Calculated properties

La₂MgGeO₆ (space group No. 148) | r2SCAN | lattice parameter along the a axis: 5.521 Å | unit-cell parameter c: 13.33 Å
Ag₄Au₃ (space group No. 71), (010) facet, 6.1 Å thick | r2SCAN | mean nearest-neighbor separation: 2.862 Å | film thickness (nucleus to nucleus): 4.096 Å | closest atom–atom distance: 2.852 Å